First-principles data

[HSE06 on r²SCAN geometries] amorphous In-Ga-Zn oxide (In:Ga:Zn = 3:1:2), O atom (bonded to 1 In and 3 Zn; 3.50 Å from the defect) at interstitial H (charge -1; as a hydroxyl; nearest metals Zn at 2.4 Å, Zn at 2.4 Å, Zn at 2.6 Å, In at 2.6 Å and In at 2.7 Å) (remark: such values missed their lab check; a learned potential made the glass; it may ionize in a larger cell; metals trap two of the electrons, and in HSE06 such forms are almost never as stable as charge +1): C_Q(¹⁷O) = 1.52 MHz
[r²SCAN+rVV10] AlN (wurtzite), Y content 16.7% of cation sites, (0001) film at +3% biaxial strain, one quasi-random Al40Y8N48 cell, uniform polarization reversal through the layered hexagonal structure: P_sp (half the switching charge along c) = 104.6 μC cm⁻², mean anion travel with respect to the cation sublattice = 1.007 Å, effective charge of an anion over its travel = -3.06 e
[scalar-relativistic r²SCAN] single gas-phase pair of neutral K and Tc atoms, lowest electronic state found, spin-unrestricted: number of excess majority-spin electrons at a distance of 0.25 Å = 2, number of excess majority-spin electrons at a distance of 0.3 Å = 4, number of excess majority-spin electrons at a distance of 0.35 Å = 4, number of excess majority-spin electrons at a distance of 0.4 Å = 2, number of excess majority-spin electrons at a distance of 0.45 Å = 0.00, number of excess majority-spin electrons at a distance of 0.5 Å = 0.00
[DD-r²SCAN] c-indium sesquioxide, vanadium replacing indium, in its lowest form at each charge (remark: not checked against measurements): lowest eigenvalue of the elastic dipole tensor in charge state +2, with the Fermi level at the VBM (positive for lattice expansion) = -8.3 eV, middle of the three eigenvalues of the elastic dipole P, charge state q = +2, Fermi level pinned at the VBM, P > 0 for expansion = -8.2 eV, highest principal component of the elastic dipole tensor, P_max (charge state +2, Fermi level at the valence band maximum, positive for expansion of the host) = -4.4 eV
[HSE06//r²SCAN+rVV10] Ge(111):H (one H per top Ge atom) after 2.4 nm⁻² of the H is displaced by I, reaction H(surface) + 1/2 I2(g) → I(surface) + 1/2 H2(g), 1.25 nm² cell (remark: r2SCAN+rVV10 missed its lab check on metals): average reaction energy from zero to this coverage = -0.88 eV
[DD-RSH-CAM] ZB gallium(III) arsenide, Sb_Ga: maximum stable charge state = 2 e, minimum stable charge state = 0.00 e
[optB88-vdW//rev-vdW-DF2] splitting of surface-bound Ta(NH2)I into surface-bound TaI and NH2 on the nitrogen-terminated (10-11) face of the epsilon phase of TaN (remark: the same calculation in rev-vdW-DF2 missed its lab check): intrinsic activation energy of the surface step, from the adsorbed reactant = 0.68 eV
[HISS] monoclinic zirconium oxide (P21/c), H_i, net spin 1 μB at charge 0 and 0 μB at charge -1, in a metastable form at charge 0 (remark: one charge is never the lowest (negative U); one vibration describes it poorly; such barriers missed their lab check, and real ones can be far lower): classical electron capture barrier at charge 0 from the configuration coordinate diagram = 0.18 eV, non-radiative electron-capture barrier by Marcus theory, starting from charge state 0 = 0.14 eV
[ωB97X-D3(BJ)] gaseous Ti(OH)4⁻, doublet, anion of: tetrahydroxotitanium: length of the shortest bond between central Ti and ligand O = 1.921 Å, longest center-to-ligand Ti–O distance = 1.940 Å, minimum O-Ti-O angle = 101 deg, largest O–Ti–O bond angle = 116 deg
[r²SCAN on r²SCAN+rVV10 geometries] Si(100)-(2×1), with one Cl on each dimer atom, Cl atom (in Cl2MoO2; bonded to Mo; one of 2 alike) of reacted MoO2Cl2 (turned into Cl3MoO2 (with Cl from the slab, on Si)), coverage 0.85 per nm² (remark: other products may be lower): net Bader charge of the chlorine atom in the ground state = -0.45 e, max–min spread in initial-state Cl 2p3/2 chemical shifts among like atoms = 0.09 eV
[ωB97X-D3(BJ)] transition-state structure for vapor-phase formation of W(NH2)Cl4 and SiCl(NH2)3 from WCl5 and Si(NH2)4, doublet path; second reactant: a molecular model of an amino group; surface modeled: silicon nitride (remark: another of the model's groups binds in the highest saddle, which may lie too low): interatomic distance R(W-Cl) of the cleaving bond = 3.17 Å, breaking-bond W-Cl MBO = 0.29, interatomic distance R(Si-N) of the cleaving bond = 1.83 Å, breaking-bond Si-N MBO = 0.91, bond-forming W···N distance = 2.17 Å, Mayer bond order of the forming W-N bond = 0.68
[r²SCAN+rVV10] clean (0001) surface of ruthenium, reaction C6H13S* + H2 → HexSH + H* at a full inhibitor layer of hexanethiol (bound by HexSH → C6H13S* + ½ H2; 5.7 per nm²), 1.57 nm² cell: d_TS(H–S) of the bond formed in the reaction = 1.48 Å, transition-state distance of the cleaved H-H bond = 1.18 Å, smallest of the 3 scissile sulfur–ruthenium bond distances at the transition state = 2.32 Å, longest of the 3 scissile S–Ru bond lengths in the TS geometry = 3.06 Å, lower bound on the imaginary frequency of the transition state = 937 1/cm, ZPE correction to the transition-state energy, relative to the separated reactants = 0.07 eV
[r²SCAN+rVV10] a shorted capacitor of wurtzite GaN (0001) between Zr-ended ZrB2(0001) electrodes, 8 cation planes thick, AlB2-type ZrB2 strained to fit the film, abrupt single-domain model, planes counted from the interface that the polarization points away from (remark: not checked against measurements): Fermi-level density of states of cation layer 1 = 0.074 per eV per cation, Fermi-level density of states of cation layer 2 = 0.021 per eV per cation, Fermi-level density of states of cation layer 3 = 0.010 per eV per cation, Fermi-level density of states of cation layer 4 = 0.0038 per eV per cation, Fermi-level density of states of cation layer 5 = 0.0014 per eV per cation, Fermi-level density of states of cation layer 6 = 0.0012 per eV per cation
[rev-vdW-DF2] hydroxylated α-Al2O3(0001) surface with 15.3 bridging OH groups per nm², band of the rock of CH3 bonded to Si (mixed with the bend of OH bonded to two Al; the highest in wavenumber of 3 such; 3 modes per cell) at the reacting site after the step O-H* + SiMe3Cl → O-SiMe3* + HCl, 1.4 nm² cell (remark: not checked against measurements; the product may have lower forms): surface-normal component of the infrared intensity per cell = 42 km/mol
[rev-vdW-DF2//r²SCAN+rVV10] bare W(110), reaction Ta(NMe2)5 → Ta(NMe2)4* + NMe2* (Ta(NMe2)5 = pentakis(dimethylamido)tantalum) at a full inhibitor layer of butanethiol (bound by BuSH → C4H9* + S* + ½ H2; 2.7 per nm²), 1.48 nm² cell (remark: not checked against measurements; a product has no bond to the surface, and might desorb; the inhibitors move aside, over an unknown barrier): E(adsorbed products) − E(separated reactants) = 0.22 eV
[ωB97X-D3(BJ)] gaseous TiCl3(OMe)⁺, doublet, cation of: trichloro(methoxo)titanium: largest angle subtended at Ti by Cl and O = 115 deg
[r²SCAN+rVV10] polar Pca2₁ phase of ZrO2 with 6.25 cat.% Sc and compensating vacancies on 1.56% of O sites, clamped to the polar phase's (001) plane at +2% biaxial strain, in its own lowest orientation, one quasi-random Zr30Sc2O63 cell: average QTAIM atomic charge of Sc = 2.12 e, average QTAIM atomic charge of Zr = 2.69 e, average QTAIM atomic charge of O = -1.35 e
[HSE06 ΔSCF] monoclinic HfO2(001) on amorphous SiO2, mean line of the regular Si atoms inside the amorphous SiO2 in a stack (remark: one small model of the interface): core-level Si 2p binding energy (from the valence band maximum of monoclinic HfO2, calibrated to one measured line) = 100.25 eV
[r2SCAN] amorphous In-Ga oxide (In:Ga = 3:1), Ga atom (bonded to 4 O at 1.83 to 1.87 Å), defect-free, quenched sample 1 (remark: such values missed their lab check; a learned potential made the glass): C_Q(⁷¹Ga) = 23.6 MHz, η_Q = 0.80
[r²SCAN+rVV10//rev-vdW-DF2] the reaction SiF3N(CH3)2* → SiF2N(CH3)2* + F* on Si-terminated IrSi(011) (axes b < a < c) (remark: not checked against measurements): reaction energy for separately adsorbed reactants and products = -1.78 eV
[LDA] antipolar orthorhombic (Pbca) Hf0.5Zr0.5O2 with Al on 18.8% of the cation sites and compensating vacancies on 4.69% of the O sites, stress-free, one quasi-random Hf13Zr13Al6O61 cell (remark: not checked against measurements): calculated electronic band gap (counting any defect levels) = 3.53 eV
[DD-RSH-CAM] zinc-blende gallium(III) phosphide (F-43m), O_P: nearest-neighbor O-Ga distance (charge state +1) = 1.99 Å, O off-site displacement, q = +1 = 0.41 Å, nearest-neighbor O-Ga distance (charge state 0) = 2.09 Å, O off-site displacement, q = 0 = 0.07 Å, nearest-neighbor O-Ga distance (charge state -1) = 2.05 Å, O off-site displacement, q = -1 = 0.11 Å
[RPBE on r²SCAN geometries] Sb_Ni substitutional defect in amorphous Zr61Ni39, mean over sites (remark: not checked against measurements; a learned potential made the glass; some hops end in hardly any well; only 2 sites gave a value; sites were chosen for an easy hop of the host's atom): migration barrier into a neighboring Ni vacancy = 0.14 eV
[RPBE//r²SCAN+rVV10] bare TiN(100), reaction benzotriazole → C6H5N3* (with its ring open), 1.16 nm² cell (remark: not checked against measurements): E(adsorbed products) − E(separated reactants) = -0.07 eV
[HSE06 at r²SCAN's lattice] α-quartz SiO2 (P3221), C on Si's site next to N on O's site, charge -1, C1 symmetry, local vibrational mode: the highest of 4, shared by the defect's C and N (remark: its lab check passed, but had no case like this; the structure may be metastable in r2SCAN): harm. freq. = 1462 1/cm
[r²SCAN on r²SCAN+rVV10 geometries] hydrogenated a-C containing 36 atom % H (C96H54 supercell), reaction C=C + HF → C(F)-CH of one molecule with one C=C bond, at one 1.34 Å bond picked for a low transition state, with the attacked C bonded to 3 C, and the double bond's other C to 1 H and 2 C at angles of 116° and 128° to the bond (remark: the same calculation in r2SCAN+rVV10 missed its lab check on reaction energies; the glass is a bond-switching model): reaction energy ΔE referenced to the isolated molecule and the bare glass, negative if favorable = -0.68 eV
[r²SCAN+rVV10] initially bare amorphous InGaZnO4, after adsorbing 12.0 HF per nm², 1.16 nm² cell (remark: a rebuilt layer, which a real surface needn't reach; one patch of a glass that a learned potential made): mean Bader charge before modification of surface Zn bonded to 2 F of the added atoms = 1.28 e, mean Bader charge of surface Zn bonded to 2 added F, after modification = 1.43 e, initial mean bond distance to back-bonded O neighbors, intact bonds, for surface Zn that takes up 2 added F = 1.921 Å, mean Zn–O back-bond length after modification, intact back bonds of surface Zn bonded to 2 added F = 2.055 Å
[r²SCAN + transition-state theory with r²SCAN vibrations] pentatungsten trisilicide (I4/mcm), Si_W-V_W pair (remark: this method missed its lab check on diffusion in compounds; a lower path may exist): log10 of the defect diffusivity in the basal plane in cm²/s at 300 °C = -36.0
[HSE06] ZrO2:(Sc,F) in the polar Pca2₁ phase, 3.12% cation-site Sc and 1.56% anion-site F, stress-free, one quasi-random Zr31ScO63F cell, single domain, axis 1 the long one and 3 along the polarization as counted from fluorite (remark: not checked against measurements): stiffness matrix element C44 = 89 GPa, stiffness matrix element C55 = 82 GPa, stiffness matrix element C66 = 120 GPa
[RPBE on rescaled r²SCAN geometries] platinum silicide (Pnma), free-standing (010) nanofilm (thickness 0.18 nm), 1 atomic layer, 300 K, current along [001] (remark: not checked against measurements; as cut, the layer is separate chains rather than a bonded sheet; partly reconstructed from the ideal cut; gapped, so only thermal carriers conduct and the value is very unsure): ballistic conductance per unit width G/W = 0.188 G₀/nm, area-specific ballistic conductance G_bal/A = 0.0799 ×10¹⁵ S/m², ballistic conductance per unit area normalised by its bulk value = 0.208, CRTA conductivity divided by the bulk value at identical τ = 0.0583
[r2SCAN] amorphous HfO2 between TiN(001) electrodes, Ti atom (bonded to 1 O at 1.89 Å and 5 N at 2.05 to 2.16 Å; bonded to the added O; in the electrode's outer plane) at interstitial O (1.7 Å into the amorphous HfO2 from the electrode's outer plane) in a stack (remark: one small model of the interface; the stack has a lower, rebuilt form; includes a wider rearrangement of the stack; atoms move off their sites): ground-state net Bader charge on the titanium atom = 1.95 e
[HSE06] zinc-blende SiGe (F-43m), F_i-V_Si, an ordered alloy, net spin 0 μB at charge +1 and 1 μB at charge 0 (remark: the same atoms are lower as another defect; such energies were too low in their lab check): photon energy of vertical emission on electron capture at charge +1, if radiative = 0.62 eV, Franck-Condon photoionization energy for electron release from charge 0 = 0.96 eV, vertical emission energy for recombination of a valence band hole with the defect in charge state 0 = 0.14 eV, vertical optical ionization energy, hole to the valence band, initial charge state +1 = 0.47 eV